Compound, Symmetry, Case, Method, Remark, Result
CsPH, #12, on the lattice of CsAsH, r2SCAN meta-GGA, -, elastic Debye temperature 125.3 K
ScRhSnAl4, P4/mmm, -, SOGGA, -, calculated band gap 0.00 eV
Co3Au3Sn2, P-4m2, -, BEEF-vdW, doubtful: it includes the strain energy of another functional's geometry, formation energy 0.20 eV per atom
InAlPAs, P3m1, -, DFT (PBEsol), -, electron effective mass 0.10 electron masses
ZnGaAlSe3Te, P1, -, HSE06 hybrid DFT, doubtful, electron effective mass 0.19 electron masses
NaCN, Cc, at 0.5 GPa, DFT (PBEsol), -, volume 15.8 Å³ per atom
ordered Hg0.25Zn0.75Se0.5Te0.5, #160, -, MACE-MPA-0 (machine-learned potential), without LO-TO splitting, highest zone-center phonon 203 cm⁻¹
BaMgAl3, I-4m2, -, SevenNet-0 (machine-learned potential), -, bulk modulus 36 GPa